Simulation summary

| Formula | Space group | Case | Theory | Remark | Result |
|---|---|---|---|---|---|
| GaN | - | boron replacing gallium, under the most favourable growth conditions for the dopant, Δμ_B = -1.45 eV and Δμ_Ga = 0 eV relative to the elemental phases | r²SCAN with HSE06 band edges + a polaron self-interaction correction | not checked against measurements | formation energy (charge +1, Fermi level at VBM) 1.93 eV |
| ordered AlSb0.75As0.25 | P-43m | copper replacing aluminum, atomically ordered alloy, growth limit most favourable to defect formation, copper and aluminum chemical potentials of -0.11 and -0.48 eV, respectively, measured from the elements | r²SCAN+rVV10 with HSE06 band edges | not checked against measurements | formation energy (charge 0, Fermi level at VBM) 1.66 eV; formation energy (charge -2, Fermi level at VBM) 3.11 eV |
| ZrPbO3 | Pbam | interstitial nitrogen atom, μi = μi(pure element) for every species | hybrid DFT (HSE06) | a lower state may be missing; an unsure finite-size correction; not checked against measurements | formation energy (charge +5, Fermi level at VBM) -1.84 eV |
| ordered GeSe0.75S0.25 | P-1 | interstitial palladium atom, alloy with ordered site occupancies, growth conditions best suited to forming the defect, μ_Pd − μ_Pd(elemental) = -0.94 eV | r²SCAN+rVV10 with HSE06 band edges | a lower state may be missing; the defect may not keep this charge in a larger cell; not checked against measurements | formation energy (charge +3, Fermi level at VBM) 1.40 eV |
| Zn4SeS3 | P-43m | Mo on Zn's site, an ordered alloy, in the growth that favours it most, with chemical potentials relative to the elements of 0 eV for Mo and -0.5 eV for Zn | r²SCAN with HSE06 band edges | not checked against measurements | formation energy (charge +2, Fermi level at VBM) -0.18 eV; formation energy (charge +1, Fermi level at VBM) 1.00 eV; formation energy (charge 0, Fermi level at VBM) 2.88 eV; formation energy (charge -1, Fermi level at VBM) 5.47 eV; formation energy (charge -2, Fermi level at VBM) 8.79 eV; formation energy ΔEf with the Fermi level at the center of the bandgap 2.52 eV |
| ordered Hf0.5Zr0.5O2 | Cmmm | arsenic replacing oxygen, Wyckoff 4g, CN = 1 (Hf) + 2 (Zr), ⟨d⟩ = 2.10 Å, best-case growth for incorporation, μ − μ(element) = 0 eV for As and -4.18 eV for O | r²SCAN with HSE06 band edges | an unsure finite-size correction; the host itself is unstable; the chemical potentials are unsure; not checked against measurements | formation energy (charge +7, Fermi level at VBM) -10.36 eV |
| wurtzite CdS | P6_3mc | potassium replacing cadmium, growth conditions Δμ_K = 0 eV and Δμ_Cd = 0 eV, measured from the elemental solids or gases | r²SCAN+rVV10 with HSE06 band edges | not converged with the cell's size; not checked against measurements | formation energy (charge +1, Fermi level at VBM) 0.96 eV; formation energy (charge -1, Fermi level at VBM) 1.82 eV; formation energy ΔEf with the Fermi level at the center of the bandgap 0.71 eV |
| orthorhombic Sb2Se3 | Pnma | tin replacing selenium, 4c Wyckoff site, 3-fold coordinated by antimony at 2.87 Å on average, optimal growth conditions for incorporation, tin and selenium chemical potentials of -0.47 and -0.48 eV relative to the pure elements | r²SCAN+rVV10 with HSE06 band edges | a lower state may be missing; not checked against measurements | formation energy (charge -1, Fermi level at VBM) 2.52 eV; formation energy (charge -2, Fermi level at VBM) 3.53 eV |
| BiSbTe3 | P2/m | beryllium replacing bismuth, atomically ordered alloy, growth limit most favourable to defect formation, beryllium and bismuth chemical potentials of -0.92 and -0.67 eV, respectively, measured from the elements | r²SCAN+rVV10 with HSE06 band edges + a hydrogenic model with r²SCAN's band mass | an unsure finite-size correction; not checked against measurements | formation energy (charge 0, Fermi level at VBM) 0.97 eV |
| rhombohedral Bi2Se3 | R-3m | interstitial sodium atom, best-case growth conditions for incorporation, μ_Na = -1.97 eV with the elemental standard state as zero | r²SCAN+rVV10 with HSE06 band edges | a lower state may be missing; not checked against measurements | formation energy (charge +1, Fermi level at VBM) -0.16 eV; formation energy ΔEf with the Fermi level at the center of the bandgap 0.25 eV |
| ordered In0.25Al0.75As | P-43m | silicon replacing indium, atomically ordered alloy, growth limit most favourable to defect formation, silicon and indium chemical potentials of -0.16 and -0.69 eV, respectively, measured from the elements | r²SCAN with HSE06 band edges | not checked against measurements | formation energy (charge +1, Fermi level at VBM) -0.74 eV; formation energy (charge -1, Fermi level at VBM) 3.37 eV; formation energy ΔEf with the Fermi level at the center of the bandgap 0.34 eV |
| MgZnO2 | Pmc21 | Au on Mg's site, an ordered alloy, in the growth that favours it most, with chemical potentials relative to the elements of 0 eV for Au and -4.85 eV for Mg | r²SCAN with HSE06 band edges | the host itself is unstable; the chemical potentials are unsure; the defect may not keep this charge in a larger cell; an unsure finite-size correction; not checked against measurements | formation energy (charge +3, Fermi level at VBM) 1.41 eV |